First-principles data

When gaseous OsO2F (name: fluorodioxoosmium) is calculated with ωB97M-V//ωB97X-D3(BJ) (remark: spin-contaminated), the Os 5d share of the orbital emptied by vertical ionization is 61 %, the O 2p share of the orbital emptied by vertical ionization is 26 %, the F 2p share of the orbital emptied by vertical ionization is 10 % and the root-mean-square radius of the orbital emptied by vertical ionization is 1.4 Å.
We ran ωB97M-V//ωB97X-D3(BJ) on gaseous OsO2Cl (name: chlorodioxoosmium) and found that its Os 5d share of the orbital emptied by vertical ionization is 56 %, its O 2p share of the orbital emptied by vertical ionization is 24 %, its Cl 3p share of the orbital emptied by vertical ionization is 19 % and its root-mean-square radius of the orbital emptied by vertical ionization is 1.6 Å.